PET-OMAD-S (machine-learned potential) gives monoclinic Zn<sub>2</sub>Ge<sub>2</sub>P<sub>3</sub>As (No. 5) a compression modulus of 77 GPa. GGA-PBEsol gives PtAg5 (Cmmm) a compression modulus of 141 GPa. PET-OMAD-S (machine-learned potential) gives orthorhombic ScSi (No. 62) a compression modulus of 102 GPa. PET-MAD-S 1.6 (machine-learned potential) predicts that Cs3SbF6 (R3) has a compression modulus of 24 GPa. GGA-PBEsol predicts that monoclinic CaAsN (No. 11) has a compression modulus of 66 GPa. PET-OMat-S (machine-learned potential) gives tetragonal CoNi<sub>5</sub>Al<sub>2</sub> (No. 139) a compression modulus of 179 GPa. GGA-PBEsol predicts that rhombohedral Hf<sub>2</sub>InO (No. 160) has a compression modulus of 141 GPa. GGA-PBEsol gives rhombohedral Cd<sub>2</sub>InGa<sub>3</sub>O<sub>8</sub> (No. 166) a compression modulus of 161 GPa. GGA-PBEsol predicts that tetragonal MoCuAl<sub>2</sub> (No. 123) has a compression modulus of 162 GPa. GGA-PBEsol gives triclinic BaSrTaNbO<sub>7</sub> (No. 1) (remark: doubtful: it relaxed to a cell whose proportions differ from the given one's by over 8%) a compression modulus of 79 GPa. GGA-PBEsol predicts that tetragonal NaCdSb (No. 129) has a compression modulus of 31 GPa. PET-OMat-S+D3(BJ) (machine-learned potential) predicts that orthorhombic AuAlS<sub>2</sub> (No. 49) has a compression modulus of 28 GPa.